{"compound": "As₄HfScZr₂", "space_group": "P2/m", "method": "DFT-r2SCAN", "states at the Fermi level per eV per atom of its element (Sc 3d)": 0.38, "states at the Fermi level per eV per atom of its element (Hf 5d)": 0.57, "states at the Fermi level per eV per atom of its element (Zr 4d)": 0.92, "states at the Fermi level per eV per atom of its element (As 4s)": 0.008, "states at the Fermi level per eV per atom of its element (As 4p)": 0.11}
{"compound": "Sr3NiIn3", "space_group": "C2/m", "method": "DFT-r2SCAN", "states at the Fermi level per eV per atom of its element (Sr 4d)": 0.43, "states at the Fermi level per eV per atom of its element (Ni 3d)": 0.53, "states at the Fermi level per eV per atom of its element (In 5s)": 0.035, "states at the Fermi level per eV per atom of its element (In 5p)": 0.61}
{"compound": "AuGa₂La", "space_group": "Cmcm", "method": "DFT-r2SCAN", "states at the Fermi level per eV per atom of its element (La 5d)": 0.72, "states at the Fermi level per eV per atom of its element (La 4f)": 0.096, "states at the Fermi level per eV per atom of its element (Au 5d)": 0.12, "states at the Fermi level per eV per atom of its element (Ga 4s)": 0.040, "states at the Fermi level per eV per atom of its element (Ga 4p)": 0.38}
{"compound": "As₂CaO₆Rb₃", "space_group": "P3̄m1", "method": "DFT-r2SCAN", "states at the Fermi level per eV per atom of its element (Ca 3d)": 0.18, "states at the Fermi level per eV per atom of its element (As 4s)": 0.30, "states at the Fermi level per eV per atom of its element (As 4p)": 0.45, "states at the Fermi level per eV per atom of its element (O 2p)": 0.42}
{"compound": "Al₁₁LaRu", "space_group": "C2/m", "method": "DFT-r2SCAN", "states at the Fermi level per eV per atom of its element (La 5d)": 0.54, "states at the Fermi level per eV per atom of its element (La 4f)": 0.16, "states at the Fermi level per eV per atom of its element (Ru 4d)": 0.55, "states at the Fermi level per eV per atom of its element (Al 3p)": 0.22}
{"compound": "NiZr", "space_group": "Pmma", "method": "DFT-r2SCAN", "states at the Fermi level per eV per atom of its element (Zr 4d)": 0.52, "states at the Fermi level per eV per atom of its element (Ni 3d)": 0.32}
{"compound": "ordered Ta₁.₅Nb₀.₅Fe", "space_group": "P4/mmm", "method": "DFT-r2SCAN", "states at the Fermi level per eV per atom of its element (Ta 5d)": 0.60, "states at the Fermi level per eV per atom of its element (Nb 4d)": 0.69, "states at the Fermi level per eV per atom of its element (Fe 3d)": 0.50}
{"compound": "ScSn₂YZn₂", "space_group": "P6₃/mmc", "method": "DFT-r2SCAN", "states at the Fermi level per eV per atom of its element (Y 4d)": 0.34, "states at the Fermi level per eV per atom of its element (Sc 3d)": 0.30, "states at the Fermi level per eV per atom of its element (Zn 3d)": 0.005, "states at the Fermi level per eV per atom of its element (Sn 5s)": 0.005, "states at the Fermi level per eV per atom of its element (Sn 5p)": 0.086}
{"compound": "Ir₁₂Mn₃V", "space_group": "P4/mmm", "method": "DFT-r2SCAN", "states at the Fermi level per eV per atom of its element (V 3d)": 0.68, "states at the Fermi level per eV per atom of its element (Mn 3d)": 0.55, "states at the Fermi level per eV per atom of its element (Ir 5d)": 0.82}
{"compound": "Mn₁₀Si₂Zr", "space_group": "P2₁", "method": "DFT-r2SCAN", "states at the Fermi level per eV per atom of its element (Zr 4d)": 0.77, "states at the Fermi level per eV per atom of its element (Mn 3d)": 0.61, "states at the Fermi level per eV per atom of its element (Si 3p)": 0.14}
{"compound": "HfN", "space_group": "P63/mmc", "method": "DFT-r2SCAN", "states at the Fermi level per eV per atom of its element (Hf 5d)": 0.34, "states at the Fermi level per eV per atom of its element (N 2p)": 0.072}
{"compound": "Ag3Sn4Te8", "space_group": "C2/m", "method": "r²SCAN+rVV10", "states at the Fermi level per eV per atom of its element (Ag 4d)": 0.16, "states at the Fermi level per eV per atom of its element (Sn 5s)": 0.17, "states at the Fermi level per eV per atom of its element (Sn 5p)": 0.13, "states at the Fermi level per eV per atom of its element (Te 5s)": 0.014, "states at the Fermi level per eV per atom of its element (Te 5p)": 0.47}
{"compound": "ScCo4Al", "space_group": "F-43m", "method": "DFT-r2SCAN", "states at the Fermi level per eV per atom of its element (Sc 3d)": 0.34, "states at the Fermi level per eV per atom of its element (Co 3d)": 1.38, "states at the Fermi level per eV per atom of its element (Al 3p)": 0.32}
{"compound": "Ir₂Si₂Th", "space_group": "P4/nmm", "method": "DFT-r2SCAN", "states at the Fermi level per eV per atom of its element (Th 6d)": 1.01, "states at the Fermi level per eV per atom of its element (Th 5f)": 0.29, "states at the Fermi level per eV per atom of its element (Ir 5d)": 0.29, "states at the Fermi level per eV per atom of its element (Si 3p)": 0.24}
{"compound": "Ba₃Bi₆Ce₂Th", "space_group": "C2/m", "method": "r²SCAN+rVV10", "states at the Fermi level per eV per atom of its element (Bi 6p)": 0.18}
{"compound": "Cl₈CsIn₂Zr", "space_group": "P1̄", "method": "r²SCAN+rVV10", "states at the Fermi level per eV per atom of its element (In 5s)": 0.91, "states at the Fermi level per eV per atom of its element (In 5p)": 0.021, "states at the Fermi level per eV per atom of its element (Zr 4d)": 0.21, "states at the Fermi level per eV per atom of its element (Cl 3p)": 0.10}